We ran r²SCAN+rVV10 on the etch step (*Si)2(*SiF)SiF + HF(g) → (*Si)(*SiF)SiF2 + *SiH (HF breaking the Si-Si back bond; doped with As; As in place of a subsurface Si, two bonds from the site) on F-terminated Si(100)-(2×1) (one F per dimer atom) (1.18 nm² surface cell) (remark: a state is metallic, and so sensitive to the k-mesh; for very heavy doping, and the dopant's effect is uncertain by about 0.1 eV) and found that its change in outward dipole moment per cell from the initial surface to the adsorbed products is -0.01 e Å.
We ran r²SCAN+rVV10 on the etch step (*O)2SiF2 + CH3F(g) → (*O)SiF3 + *OCH3 (CH3F breaking the Si-O back bond; once the site has reacted with 1 HF) on a-SiO2 surface with OH coverage of 4.1 nm⁻² (Si site with initial bond lengths Si-F 1.57, 1.58 Å and Si-O 1.60, 1.61 Å, breaking the 1.61 Å bond, 1.45 nm² cell) (remark: one patch of a glass that a learned potential made; one site of one small amorphous model; the surface is metastable, as it has a lower form) and found that its change in outward dipole moment per cell from the initial surface to the adsorbed products is 0.05 e Å.